Compound  Case  Theory  Remark  log10 k (s⁻¹) for barrier crossing from the adsorbed state, 300 °C  log10 k (s⁻¹) for barrier crossing from the adsorbed state, 400 °C
α-cristobalite SiO2(101) with 4.9 Q3 silanols (single Si-OH) per nm²  reaction O-Sb(NMe2)2* + H2S → O-Sb(NMe2)(SH)* + HNMe2 (co-reactant's ligand exchange; following O-H* + Sb(NMe2)3 → O-Sb(NMe2)2* + HNMe2; the grafted Sb is bonded to one O of the surface), A = 1.63 nm² per surface cell  transition-state theory on HSE06-D3(BJ)//r²SCAN+rVV10  r2SCAN+rVV10 missed its lab check on barriers  8.6  9.1